## NaBiSe2 (space group R-3m)
r2SCAN results
high-frequency dielectric constant ε∞ (r2SCAN): 9.24